formula	symmetry	theory	G-modulus [GPa]	tensile modulus [GPa]
scandium zirconium niobium carbide (ScZr8Nb7C16)	P-1, #2	r2SCAN	195	469